Computed values

* Bi<sub>2</sub>Al<sub>2</sub>As<sub>3</sub>Cl<sub>3</sub>, atomically thin sheet: rVV10 (remark: doubtful) electron affinity 4.53 eV
* YSc<sub>3</sub>Al<sub>2</sub>N<sub>6</sub> in Cm, #8, ε_[001] = -1%, uniaxial: PBE volume 11.5 Å³/atom